Calculated properties

rutile SnO$_{2}$, copper at the tin position, net spin 2 μB at charge -1 and 1 μB at charge -2 by r²SCAN (remark: one charge would lose its carrier to a band; such barriers missed their lab check, and real ones can be far lower) → electron capture barrier E$_{b}$ (classical, CCD, initial charge state q = -1) 0.42 eV, height of the crossing point above the initial-state minimum in the configuration coordinate diagram, hole capture at q = -2 0.82 eV
N on Si's site near the interface of Si4O5N2 on Si(001), 7.3 Å into the Si from interface 1 by r²SCAN (remark: one site in one model; one charge is only metastable; the same calculation in HSE06 missed its lab check) → E(+1/0) − E$_{V}$, with E$_{V}$ of Si -0.08 eV
splitting of the cyclic adsorbate CH$_{2}$CHCHCHCHCH into adsorbed C$_{6}$H$_{6}$ and one hydrogen adatom on the (111) face of platinum by r2SCAN+rVV10//rev-vdW-DF2 (remark: the same calculation in rev-vdW-DF2 missed its lab check) → forward activation barrier from the adsorbed reactant 0.65 eV
substitutional Cl on the O site in amorphous In-Ga-O (In:Ga = 3:1), mean over sites by HSE06 (remark: a learned potential made the glass; not checked against measurements) → V_O filling energy per ½Cl$_{2}$ (charge +2 vacant, +1 occupied, ε$_{F}$ at the CBM, negative if energy is released) -1.03 eV
amorphous oxide of Ga and Zn in the atomic ratio 2:1, Ga atom (bonded to 4 O; 3.34 Å from the defect) at an O vacancy with one H 2.2 Å away (charge -1; as H on metal; the missing O was bonded to 2 Ga and 1 Zn; the metals nearest to the vacant site are Ga at 1.2 Å, Zn at 1.9 Å, Ga at 2.4 Å, Ga at 2.7 Å and Zn at 3.1 Å) by HSE06 on r2SCAN geometries (remark: such values missed their lab check; a learned potential made the glass; metals trap two of the electrons) → C_Q(⁷¹Ga) 23.0 MHz
N vacancy near the Si$_{2}$N$_{2}$O-on-Si(001) interface after F addition to the defect, 0.2 Å into the Si from interface 1 by HSE06 (remark: one site in one model) → net spin moment, q = 0 0.00 μB, d$_{min}$ of the F atom (bond to Si, q = 0) 1.637 angstrom, IAO charge of the F atom, charge state 0 -0.54 e
the aqueous oxidation of the Si-Si bond of Si(OH)2-Si on an edge of a ten-atom cage cut from silicon and capped with H, as on a (100) face (a cluster model of silicon) by ClO⁻, 3 further explicit waters, etchant at 1 mol/L, one-step oxidation by ωB97M-V/C-PCM//B3LYP-D4 (remark: this method missed its lab check) → relative Gibbs energy of the pre-reactive complex (25 °C, separated reactants as zero) 12.1 kJ mol⁻¹, Gibbs energy of the transition state relative to the separated reactants (2 Si-O bonds form, Si-Si breaks and O-Cl breaks, 25 °C) 30.1 kJ/mol, free energy of the product complex with respect to the isolated reactants at 25 °C -494.6 kJ mol⁻¹
SiH$_{2}$Cl/Si-terminated CoSi$_{2}$(111) with an Cl precoverage of 9.0 nm⁻², 1.12 nm² cell by optB88-vdW//rev-vdW-DF2 (remark: the same calculation in rev-vdW-DF2 missed its lab check on clean surfaces; may include a further rebuilding of the surface) → formation energy referenced to gas-phase SiH$_{4}$, HCl and H$_{2}$ -0.17 eV, ΔΔE_ads vs. clean surface (positive = weaker binding) 1.55 eV
amorphous In-Ga-Zn-O (In:Ga:Zn = 2:3:1), O atom (bonded to 1 In, 2 Ga and 1 Zn; 3.69 Å from the defect) at an O vacancy holding two H (charge +2; as one H on metal and a hydroxyl; the missing O was bonded to 2 In and 1 Ga; nearest metals Ga at 1.8 Å, In at 2.1 Å, In at 2.5 Å, Ga at 2.9 Å and Zn at 3.1 Å) by r²SCAN (remark: not checked against measurements; a learned potential made the glass; without the cell's charged background, about 0.2 eV higher per unit of positive charge; with the core hole its sign may differ) → O 1s binding energy shift without final-state effects, relative to the O average in the defect-free film 0.03 eV, defect-induced initial-state shift in the O 1s binding energy of the same atom 0.06 eV
NbAl$_{3}$ (I4/mmm, tetragonal), D022 structure, in tension along [001], other stresses relaxed by r²SCAN → interatomic distance for the most elongated Al–Al neighbor pair under 0% tensile strain 2.875 angstrom, interatomic distance for the most elongated Al–Al neighbor pair under 1% tensile strain 2.889 angstrom, interatomic distance for the most elongated Al–Al neighbor pair under 2.5% tensile strain 2.911 angstrom, interatomic distance for the most elongated Al–Al neighbor pair under 5% tensile strain 2.949 angstrom, interatomic distance for the most elongated Al–Al neighbor pair under 7.5% tensile strain 2.987 angstrom, interatomic distance for the most elongated Al–Al neighbor pair under 10% tensile strain 3.027 angstrom
interstitial nitrogen in an amorphous ZrO$_{2}$ stack between TiN(001) electrodes, enriched by 5.2 O per nm², 0.9 Å from the electrode's outer plane at interface 1, 8.6×10¹³ per cm² by r²SCAN (remark: one site in one model; not checked against measurements) → formation energy with E$_{F}$ at the electrode Fermi level, relative to N$_{2}$ molecules 1.92 eV
substitutional defect Si_Se in an unsupported 1T-ZrSe$_{2}$ sheet one monolayer thick by dielectric-dependent range-separated hybrid r2SCAN (remark: depends on the cell's size; such values missed their lab check) → (0/2-) transition level above the valence band 1.30 eV, (0/2-) transition level below the conduction band 0.52 eV, position of the 0/-2 defect transition level relative to E$_{vac}$ -5.20 eV
Zn-Ge codoped zincblende AlN with 25% and 25% of the cations replaced, respectively, stress-free, one quasi-random Al24Zn12Ge12N48 cell by r²SCAN (remark: not checked against measurements) → a-axis lattice parameter 4.439 angstrom
K interstitial in a-Ta$_{3}$N$_{5}$, charge +1, Fermi level at mid-gap, mean over cells' lowest sites by PBEsol on r2SCAN geometries (remark: not checked against measurements; a learned potential made the glass; the glass settled further in some cells) → solution energy relative to bulk K -2.28 eV, dissolution energy with respect to a free K atom -3.20 eV
clean TiN(100) surface, one impact of a neutral 25 eV Ar atom, incident along the normal, aimed at a point 0.1 Å from the highest Ti atom, on a line that passes 0.10 Å from Ti 0.2 Å below the top and 0.10 Å from N 2.2 Å below the top, slab at 0 K by r2SCAN molecular dynamics (remark: not checked against measurements; one trajectory, not a mean) → number of slab bonds that remain broken 0.00
intermediate of the gas-phase reaction Hf(CH3O)(MeCp)2(CH3) + HOSiH2OSiH2OH → Hf(OSiH2OSiH2OH)(CH3O)(MeCp)(CH3) + MeCpH, singlet, whose only reacting bonds are the old H-O and the new H-C; path: direct proton transfer from the second OH; second reactant: a molecular model of a pair of neighbouring silanols; surface modeled: silica; MeCpH: 1-methylcyclopentadiene by ωB97X-D3(BJ) → hafnium–oxygen distance for the bond that the reaction forms 3.19 angstrom, Hf-O Mayer bond order (bond formed by the reaction) 0.07, hydrogen–carbon distance for the bond that the reaction forms 1.11 angstrom, H-C Mayer bond order (bond formed by the reaction) 0.91, hydrogen–oxygen distance for the bond that the reaction forms 3.45 angstrom, H-O Mayer bond order (bond formed by the reaction) 0.00
gas-phase dissociation Co(acac)(C2H4) → Co(acac) + C2H4, acac: acetylacetonato by r2SCAN-D4//ωB97X-D3(BJ) (remark: not checked against measurements) → bond dissociation energy (BDE) at 0 K 2.02 eV
pristine anatase TiO$_{2}$(001), etch step SF4(g) → F (on 1 Ti) + SF3 (on 1 O), with the surface's Ti-O parted (SF4 breaking its S-F bond), 1.28 nm² cell by ωB97M-V//r2SCAN+rVV10 (remark: not checked against measurements; the surface is metastable, as it has a lower form) → reaction energy from the separated reactants to the product -2.38 eV
clean In$_{0.5}$Ga$_{0.5}$As(110), C atom (bonded to 3 H and C) of intact adsorbed EtSH, coverage 0.69 per nm² by HSE06 ΔSCF on r2SCAN+rVV10 geometries (remark: not checked against measurements; the alloy is an ordered stand-in) → C 1s XPS chemical shift from C bound to 3 H and one C in gas-phase CH3CH2SH -0.71 eV
near-interfacial V_O defect with one H atom added, a-Al$_{2}$O$_{3}$ on a-SiO$_{2}$, 5.2 Å into the amorphous Al2O3 from interface 1 by r²SCAN (remark: one site in one model; the passivant doesn't stay bonded at the defect; includes a wider rearrangement of the stack; its depth differs with its charge; the same calculation in HSE06 missed its lab check) → defect level (+3/+1) above E$_{V}$ of a-Al$_{2}$O$_{3}$ 2.70 eV
Si(100)-(2×1), with one Br on each dimer atom, after replacing 3.4 Br per nm² by F, 1.18 nm² cell by r2SCAN+rVV10 (remark: this method missed its lab check on level shifts) → shift of the vacuum level from the unmodified surface, relative to the potential deep in the slab 0.30 eV
wurtzite Al$_{0.67}$Sc$_{0.33}$N(0001) capacitor with short-circuited Mo(110) electrodes, 8 cation planes thick, ordered alloy with zigzag chains of the rarer cation, bcc Mo strained to fit the film, abrupt single-domain model, with 1/3 H added for each outermost cation at its top interface, polarized toward the top interface by RPBE on r2SCAN+rVV10 geometries (remark: not checked against measurements) → Φ$_{n}$(top interface) − Φ$_{n}$(stoichiometric top interface) -0.02 eV
clean Ir(111), ordered monolayer of the phosphonic acid C6H7O3P (R-PO(OH)2 → RPO3H* + ½ H2, R = phenyl), 3.93 molecules per nm², 2 per cell by optB88-vdW on rev-vdW-DF2 geometries (remark: this kind of calculation missed its lab check; such changes were mostly too negative; noisy by about 0.05 eV) → work function shift ΔΦ on coating -2.12 eV
W(110)/monoclinic HfO$_{2}$(010)/W(110) with an excess of 5.6 O atoms nm⁻², Si on Hf's site (2.0 Å into the monoclinic HfO2(010) from the electrode's outer plane; nearest its centre are Si at 0.0 Å, O at 1.6 Å and O at 1.7 Å) in a stack by PBEsol on r2SCAN geometries (remark: atoms' shifts narrowly missed their lab check; one small model of the interface; includes a wider rearrangement of the stack) → defect-induced initial-state ΔE$_{B}$(O 1s) for one atom at a distance of 3.0 Å from the defect center -0.70 eV, defect-induced initial-state ΔE$_{B}$(Hf 4f) for one atom at a distance of 3.1 Å from the defect center 0.08 eV, defect-induced initial-state ΔE$_{B}$(O 1s) for one atom at a distance of 3.1 Å from the defect center -0.66 eV, defect-induced initial-state ΔE$_{B}$(O 1s) for one atom at a distance of 3.2 Å from the defect center 0.04 eV, defect-induced initial-state ΔE$_{B}$(W 4f) for one atom at a distance of 3.4 Å from the defect center 0.04 eV, defect-induced initial-state ΔE$_{B}$(O 1s) for one atom at a distance of 3.5 Å from the defect center 0.39 eV
wurtzite GaN (P6$_{3}$mc, hexagonal), nitrogen self-interstitial paired with germanium at the gallium position, net spin 2 μB at charge +2 and 1 μB at charge +1 by HISS + one-dimensional multiphonon theory with HSE06 coupling (remark: the pair isn't bound at some charges; from an extrapolated curve; other routes probably dominate; such values missed their lab check badly, and real capture can be far faster) → electron trapping cross-section at 300 K, direct multiphonon mechanism, trap charge +2 before capture 5.1e-21 cm²
reaction W(C6H6)2* → W(cyclo[CCHCHCHCHCH])(C6H6)* + H* on W(110) by harmonic transition-state theory on optB88-vdW//rev-vdW-DF2 (remark: the same calculation in rev-vdW-DF2 missed its lab check on barriers) → log10(k$_{1}$/s⁻¹), forward step, T = 200 °C 6.7, log10(k$_{1}$/s⁻¹), forward step, T = 300 °C 7.7, log10(k$_{1}$/s⁻¹), forward step, T = 400 °C 8.4, log10 of the reactive uptake coefficient per gas-surface collision at T = 300 °C 0.0
single W adatom on Ta(110) with Ga in a quarter of its top layer by PBEsol (remark: the same calculation in r2SCAN+rVV10 missed its lab check on metal adatoms; the added element's arrangement is assumed) → adatom binding energy relative to the free atom (negative = bound) -7.237 eV
metal-ferroelectric-metal stack of (111)-oriented Pca2_1 Hf$_{0.5}$Zr$_{0.5}$O$_{2}$ and Pt(111) electrodes at zero bias, 6 cation planes thick, ordered alloy, fcc Pt strained to fit the film, abrupt single-domain model, polarization counted from cubic fluorite, with Nb in place of all the outermost cations and 1/2 O added for each outermost cation at its top interface, polarized away from the top interface by PBEsol with a finer k-mesh on r2SCAN+rVV10 geometries (remark: the same calculation in HSE06 missed its lab check; an electrode reconstructed) → Schottky barrier for electrons Φ$_{Bn}$ (P away from the contact) 1.74 eV, conduction-band offset from the electrode Fermi level (P toward the interface) 2.13 eV, p-type SBH (polarization away from the interface) 2.25 eV, hole Schottky barrier height with polarization pointing toward the interface 1.86 eV
bare InAs(110), gain peak (mostly the antisymmetric C-H stretch of CH3 bonded to N) in the infrared difference spectrum (after less before, reacting groups only, field normal to the surface, 20 cm-1 line width) of the step SiMe3(NMe2) → SiMe3* + NMe2*, 1.6 nm² cell by r2SCAN+rVV10 (remark: the product may have lower forms) → harmonic normal-mode frequency 3035 1/cm
Pb diffusion along the Σ11 [1$\bar{1}$0] symmetric tilt boundary with a (113) boundary plane in fcc Rh by RPBE (remark: the same calculation in r2SCAN missed its lab check) → migration energy of the Pb–vacancy pair on Rh sites along [1$\bar{1}$0] 1.67 eV, migration energy of the Pb–vacancy pair on Rh sites along [33$\bar{2}$] 2.29 eV
m-HfO$_{2}$, interstitial hydrogen paired with indium at the hafnium position, charge +1, spin 1/2, about C1 symmetry, nucleus: Hf with 7 O at 2.05 to 2.27 Å, 2.11 Å from the atom with the most spin by r2SCAN on HSE06 geometries → spin-up minus spin-down electron count in the atom's Voronoi cell -0.008 electrons
amorphous oxide of Ga and Zn in the atomic ratio 5:1, Ga atom (bonded to 5 O; 3.70 Å from the defect) at interstitial H (charge -1; as H on metal; nearest metals Zn at 1.7 Å, Ga at 1.7 Å, Zn at 2.5 Å, Ga at 2.9 Å and Ga at 3.1 Å) by r²SCAN (remark: such values missed their lab check; a learned potential made the glass; usually not the lowest form at this charge) → C_Q(⁷¹Ga) 14.5 MHz, quadrupolar asymmetry 0.78